formula & symmetry & functional & voltage averaged over the extraction of all lithium [V] \\
\hline
Rh4InLiO8 & F-43m, No. 216 & r²SCAN & 3.86 \\
LiCoPO4 & Cc & r²SCAN+U & 4.60 \\
LiCoSO4F & P-1, No. 2 & r²SCAN+U & 4.84 \\
Cr4InLiO8 & F-43m, No. 216 & r²SCAN+U & 4.68 \\
LiCo2P2O8 & C2, No. 5 & r²SCAN+U & 4.26 \\
MoFeLiO4Cl & P21/m, No. 11 & r²SCAN+U & 3.40 \\